Ag2GeTe2S in No. 36 was studied in r2SCAN+rVV10, where its electron density-of-states effective mass equals 0.11 m_0, its density of states effective mass of holes mdh equals 1.41 m_0, its smallest vertical gap to the next band up among states near the conduction band edge equals 0.63 eV, its minimum directional electron effective mass equals 0.08 m_0, its effective electron mass mn* in the direction of largest mass equals 0.18 m_0 and its abs(Ec↑ − Ec↓) equals 0.00 eV. Within r2SCAN+U+rVV10, without spin-orbit coupling, at 300 K, Hg3TiS2F6 in No. 164 is found to have an electron density-of-states effective mass of 0.69 m_0 and a density of states effective mass of holes mdh of 4.93 m_0. Within r²SCAN, Lu3AlO6 (lutetium aluminum oxide) in No. 148 is found to have an electron density-of-states effective mass of 0.41 m_0, a density of states effective mass of holes mdh of 7.11 m_0, a smallest vertical gap to the next band up among states near the conduction band edge of 0.50 eV, a minimum directional electron effective mass of 0.41 m_0, an effective electron mass mn* in the direction of largest mass of 0.42 m_0 and an abs(Ec↑ − Ec↓) of 0.00 eV. When GaN (F-43m) is measured, the electron mass is 0.15 m_e (zincblende). When GaN (P63mc) is measured, the hole mass is 0.6 m_e (300 K). Within a calculation of effective masses (r2SCAN on HSE06's structure, without spin-orbit coupling), zinc-blende GaN in F-43m is found to have an electron density-of-states effective mass of 0.18 m_0, a density of states effective mass of holes mdh of 2.92 m_0, a direction-averaged hole mass of 0.92 m_0, a minimum directional electron effective mass of 0.18 m_0, an effective electron mass mn* in the direction of largest mass of 0.18 m_0 and an abs(Ec↑ − Ec↓) of 0.00 eV. SrAs2O6 in P-31m was studied in r²SCAN, where its electron density-of-states effective mass equals 0.48 m_0, its density of states effective mass of holes mdh equals 17.34 m_0, its smallest vertical gap to the next band up among states near the conduction band edge equals 1.68 eV, its minimum directional electron effective mass equals 0.43 m_0, its effective electron mass mn* in the direction of largest mass equals 0.63 m_0 and its abs(Ec↑ − Ec↓) equals 0.00 eV. tin ditelluride (SnTe2) in No. 122 was studied in a calculation of effective masses (r2SCAN on HSE06+D3's structure, without spin-orbit coupling), where its electron density-of-states effective mass equals 0.52 m_0, its density of states effective mass of holes mdh equals 0.63 m_0, its direction-averaged hole mass equals 0.48 m_0, its smallest vertical gap to the next band up among states near the conduction band edge equals 0.00 eV, its minimum directional electron effective mass equals 0.28 m_0 and its effective electron mass mn* in the direction of largest mass equals 0.55 m_0. double perovskite Cs2AgAsCl6 was studied in r2SCAN+rVV10, where its electron density-of-states effective mass equals 0.89 m_0, its density of states effective mass of holes mdh equals 1.12 m_0, its smallest vertical gap to the next band up among states near the conduction band edge equals 2.05 eV, its minimum directional electron effective mass equals 0.36 m_0, its effective electron mass mn* in the direction of largest mass equals 0.36 m_0 and its abs(Ec↑ − Ec↓) equals 0.00 eV. Within a calculation of effective masses (r2SCAN on HSE06's structure, without spin-orbit coupling), Bi2InO4F in No. 12 is found to have an electron density-of-states effective mass of 0.90 m_0, a density of states effective mass of holes mdh of 3.28 m_0, a direction-averaged hole mass of 1.89 m_0, a smallest vertical gap to the next band up among states near the conduction band edge of 0.91 eV, a minimum directional electron effective mass of 0.38 m_0 and an effective electron mass mn* in the direction of largest mass of 1.19 m_0.